r2SCAN meta-GGA predicts that a (110) thin film of Zr<sub>2</sub>NbIn (t ≈ 12 Å, outermost In atoms replaced with Sn) has a calculated bandgap energy of 0.0 eV.

SevenNet-l3i5 (machine-learned potential) predicts that SrCa2Ni9 (R-3m) has a heat of formation of -0.1 eV per atom.